First-principles data

r2SCAN meta-GGA predicts that Pd2RuLa8C (P2/m) has a CIELAB lightness L* of 76, a CIELAB a* (+ red, − green) of 0.00, a CIELAB b* of -1 and a C* (CIELAB color) of 1. r2SCAN meta-GGA predicts that ZrCu4ZnAl2 (R-3m) has a 450 nm reflectance of 50 %, a 550 nm reflectance of 53 %, a 633 nm reflectance of 54 % and a 650 nm reflectance of 55 %.